Compound, Symmetry, Case, Theory, Remark, Result
RhHg2, P4/mmm, "Mg substituting for Hg, 1 in 16", r2SCAN+SOC, doubtful: it includes the strain energy of another functional's geometry, substitution energy E_sub -0.7 eV
SrRh2SiAs, I4mm, "(100) face, d_slab = 8.2 Å", MS-B86bl, -, density of states within about 0.2 eV of the Fermi energy 0.549 states/eV per atom
CsB3H8, Cmcm, "neutral missing boron atom (5-fold site), periodic cell with 72 atoms", DFT-PBEsol, -, max. displacement of host atoms 2.125 Å
Cd2ZnTe3, Pm, "neutral missing tellurium atom (site 4 of 6), vs. pure elements, 24 atoms/cell", DFT-HSE06, doubtful: it includes the strain energy of another functional's geometry, defect formation energy 2.9 eV
MoGeSi, P4/nmm, -, DFT-HSE06, doubtful: it includes the strain energy of another functional's geometry, ΔEf -0.4 eV/atom
SrMg2As2, P-3m1, -, HISS, -, calculated E_gap 2.2 eV
CaRhAsF, P4/nmm, -, SOGGA, -, density of states within about 0.2 eV of the Fermi energy 0.498 states/eV per atom
AgFeS2, I-42d, "substitutional copper on the silver site, 1/16 substitution", DFT-PBEsol, -, substitution energy E_sub -0.4 eV
Ti2TaMn, P4/mmm, "(110) face, d_slab = 12.6 Å", DFT-HSE06, -, density of states within about 0.2 eV of the Fermi energy 0.649 states/eV per atom
Mg2Pd4In3, P-3m1, "(11-20) surface, 6.8 Å film", DFT-PBEsol, -, workfunction 4.3 eV
LuAgTe2, P-421m, "(100) face, d_slab = 6.9 Å", WC, -, E_vac − E_CBM 3.9 eV
Y2InGaAl3N7, Cm, -, DFT-PBEsol, doubtful, directionally averaged hole effective mass (harmonic mean) 2.064 m0
TiNi4Al5, P4/mmm, -, DFT-PBEsol, -, ΔEf -0.6 eV/atom
ZnGa2SiAs4, I-42m, "substitutional cadmium on the gallium site, 1/10 substitution", DFT-PBEsol, -, calculated widest band gap in the vicinity of the Fermi level 0.737 eV; calculated HOMO-LUMO energy gap ΔEHL 0.000 eV
CaY2Pd, P4/mmm, -, DFT (LDA), doubtful, average band velocity magnitude at EF 2.975 10⁵ m/s
YbPt3, Pm-3m, "Ir substituting for Pt, 1 in 24", MS1, 4f moments left out, density of states within about 0.4 eV of the Fermi energy 0.737 states/eV per atom; total spin moment ms of the cell 0.003 μ_B; maximum local spin moment 0.000 μ_B